An atomically thin sheet of Ge$_{6}$Te$_{5}$S was studied in LDA, where its energy of mixing from GeTe and GeS as such sheets equals 15.68 meV/atom.
Within LDA, an atomically thin sheet of Ge$_{6}$TeS$_{5}$ is found to have an energy of mixing from GeTe and GeS as such sheets of 19.66 meV/atom.